Calculated properties

We ran r2SCAN on MgPt₂Si₂ [P2₁/m] and found that its magnetic moment per atom is 0.00 μB per atom.